Computed values

| formula | system | functional | remark | a_iso(¹⁴N) [MHz] | dipolar hyperfine coupling T of ¹⁴N (A∥ = A_iso + 2T) [MHz] | ¹⁴N NQCC [MHz] | N↑ − N↓ in the atom's Voronoi cell [electrons] |
|---|---|---|---|---|---|---|---|
| aluminium nitride (AlN) | (Ge_{Al}–H_{i}) defect complex, charge +1, spin 1/2, about Cs symmetry, nucleus: N with 4 Al at 1.88 to 1.90 Å, 2.29 Å from the atom with the most spin, mean of 2 alike | DD-PBE0 on HSE06 geometries | this charge is never the stable one | 8.96 | 3.55 | 0.11 | 0.063 |